Computed values

beta-tungsten monoboride, Mo_W, 1 in 14 | r2SCAN | lattice constant a 3.160 Å | lattice constant b 8.456 Å | lattice constant c 3.096 Å | mean distance from the doped site to its 7 nearest neighbours 2.353 Å | change in volume per atom -0.041 %
A15 trimolybdenum silicide [Pm3̄n], Pt_Si, 1 in 8 | PBEsol | lattice constant a 4.875 Å | mean distance from the doped site to its 12 nearest neighbours 2.758 Å | change in volume per atom 0.831 %
hexagonal strontium platinum silicide SrPt₃Si₂ [P6/mmm], Sn_Si, 1 in 12 | r2SCAN | lattice constant a 5.740 Å | lattice constant c 3.782 Å | mean distance from the doped site to its 6 nearest neighbours 2.704 Å | change in volume per atom 2.070 %
Pd2P [Cmc21] | PBEsol | lattice constant a 3.232 Å | lattice constant b 16.62 Å | lattice constant c 6.347 Å | density 9.502 g/cm³ | mean distance to the nearest neighbour 2.376 Å | shortest distance between two atoms 2.355 Å
half-Heusler MgNiSb [F4̄3m], Cd_Mg, 1 in 8 | r2SCAN | lattice constant a 6.049 Å | mean distance from the doped site to its 4 nearest neighbours 2.631 Å | change in volume per atom 0.772 %
hexagonal intermetallic YZnGa [P6₃mc], Al_Zn, 1 in 8 | r2SCAN | lattice constant a 4.393 Å | lattice constant c 7.188 Å | mean distance from the doped site to its 3 nearest neighbours 2.592 Å | change in volume per atom 0.339 %
tetragonal intermetallic InGa₂Sn [P4/nmm] | PBEsol | lattice constant a 4.914 Å | lattice constant c 7.394 Å
orthorhombic intermetallic Co₂PtCu₅ [Cmmm], Ru_Co (next to 2 Co and 10 Cu), 1 in 8 | r2SCAN | lattice constant a 5.132 Å | lattice constant b 7.336 Å | lattice constant c 5.151 Å | mean distance from the doped site to its 12 nearest neighbours 2.590 Å | change in volume per atom 0.536 %